Computed values

formula	symmetry	case	theory	remark	quadrupole coupling eQVzz/h of ¹⁷O [MHz]	net spin on the atom (in its Voronoi cell) [electrons]
alpha-Al2O3	R-3c	C on Al's site next to a vacancy of Al, charge +1, spin 3/2, about C1 symmetry, nucleus: O with 4 Al at 1.86 to 2.04 Å, 9.98 Å from the atom with the most spin	r2SCAN on HSE06 geometries	a state with opposed spins is lower; the ground state is unsure	3.12	0.140